| Formula | Symmetry | Theory | Result |
|---|---|---|---|
| Cu3SnS4 | P-43m | DFT (r2SCAN) | total DOS at the Fermi energy calculated with SOC 0.51 per eV per atom |
| hexagonal Al6 Hf1 Sc2 | P6/mmm, No. 191 | DFT (r2SCAN) | total DOS at the Fermi energy calculated with SOC 0.30 per eV per atom; cohesive energy including spin-orbit coupling 4.43 eV atom⁻¹ |
| Ni3Au2Ga2 | R-3m | DFT (r2SCAN) | total DOS at the Fermi energy calculated with SOC 0.55 per eV per atom |
| monoclinic Ca2 Sc1 Te4 Y1 | P2/m, No. 10 | r²SCAN+rVV10 | total DOS at the Fermi energy calculated with SOC 0.49 per eV per atom |
| hexagonal C1 Ga1 Ta1 V1 | P6̄m2, No. 187 | DFT (r2SCAN) | total DOS at the Fermi energy calculated with SOC 0.38 per eV per atom |
| rhombohedral As1 Se3 Te4 Y8 | R3̄m, No. 166 | r²SCAN+rVV10 | total DOS at the Fermi energy calculated with SOC 0.36 per eV per atom |
| orthorhombic Pt5 Sc1 | Cmmm, No. 65 | DFT (r2SCAN) | total DOS at the Fermi energy calculated with SOC 0.94 per eV per atom; cohesive energy including spin-orbit coupling 5.68 eV atom⁻¹ |
| Hf4Nb2C3P3 | C2/c | DFT (r2SCAN) | total DOS at the Fermi energy calculated with SOC 0.27 per eV per atom; cohesive energy including spin-orbit coupling 6.95 eV atom⁻¹ |
| monoclinic Au2 Cs5 | C2/c, No. 15 | DFT (r2SCAN) | total DOS at the Fermi energy calculated with SOC 0.67 per eV per atom |
| CrRh2Pt3 | Fddd | DFT (r2SCAN) | total DOS at the Fermi energy calculated with SOC 1.16 per eV per atom; cohesive energy including spin-orbit coupling 5.09 eV atom⁻¹ |
| MnRh2Ir5 | I4/mmm | DFT (r2SCAN) | total DOS at the Fermi energy calculated with SOC 0.97 per eV per atom; cohesive energy including spin-orbit coupling 5.84 eV atom⁻¹ |
| TaCrCo | Amm2 | DFT (r2SCAN) | total DOS at the Fermi energy calculated with SOC 0.97 per eV per atom; cohesive energy including spin-orbit coupling 5.24 eV atom⁻¹ |
| monoclinic Ag2 Mn1 Te3 | C2/c, No. 15 | r²SCAN+rVV10 | total DOS at the Fermi energy calculated with SOC 0.32 per eV per atom |
| orthorhombic Fe4 Ni3 Pt4 | Immm, No. 71 | DFT (r2SCAN) | total DOS at the Fermi energy calculated with SOC 0.71 per eV per atom; cohesive energy including spin-orbit coupling 5.00 eV atom⁻¹ |
| Ba3Au2P4 | C2/m | r²SCAN+rVV10 | total DOS at the Fermi energy calculated with SOC 0.35 per eV per atom |
| tetragonal Pd1 Pt2 Rh1 | P4/mmm, No. 123 | DFT (r2SCAN) | total DOS at the Fermi energy calculated with SOC 1.42 per eV per atom |